orthorhombic PtIr (space group No. 59) | HSEsol | computed E_g 0.00 eV
hexagonal Hf4AgZnN2 (space group No. 187) | HSE06 | computed E_g 0.00 eV
orthorhombic Nb2H (space group No. 21) | PBEsol | mean atomic volume 12.7 Å³/atom
orthorhombic Mg3V2O8 (space group No. 64), uniaxial strain ε = +2.4% along [001] | HSE06 | computed lowest direct bandgap 4.967 eV; vs observed: unstrained Mg3V2O8 (Cmce): optical gap 3.85 eV (fundamental absorption boundary, optical absorption)